Q: What does DFT-LDA give for a neutral aluminum antisite on the germanium site in AlLa2Ge2 (space group P4/mbm) (30-atom cell)?
A: The DOS near E_F (about ±0.4 eV) is 0.432 states/eV per atom.

Q: What does rMS-RPBEl give for the neutral germanium vacancy (site 3 of 4) in Ge2Si3C2 (space group Cm) (42-atom cell)?
A: The DOS near E_F (about ±0.4 eV) is 0.211 states/eV per atom.

Q: What does r2SCAN+D3(BJ) give for α′-Ag3In (space group Pm-3m) (remark: doubtful)?
A: The DOS near E_F (about ±0.4 eV) is 0.301 states/eV per atom.

Task: estimate the mTASK result for a neutral Al vacancy in YAlGe (space group I4/mmm) (30-atom cell).
Answer: DOS near E_F (about ±0.4 eV) 0.287 states/eV per atom

Task: estimate the mBEEF result for a neutral interstitial hydrogen atom in Cu5Pt5Y2 (space group Pmmm) (24-atom cell).
Answer: DOS near E_F (about ±0.4 eV) 0.371 states/eV per atom

Q: What does r2SCAN+D3(BJ) give for WTaS2Te2 (space group P-6m2) (remark: doubtful: a reported test of magnetic order or of stability may not show what is said of it)?
A: The DOS near E_F (about ±0.4 eV) is 0.625 states/eV per atom.

Task: estimate the r2SCAN+D3(BJ)-ATM result for a neutral Pt vacancy (site 2 of 5) in Y3TaPt12 (space group P4/mmm) (32-atom cell).
Answer: DOS near E_F (about ±0.4 eV) 0.455 states/eV per atom

Task: estimate the DFT (PBEsol) result for AlNiCuTi (space group F-43m).
Answer: DOS near E_F (about ±0.4 eV) 0.520 states/eV per atom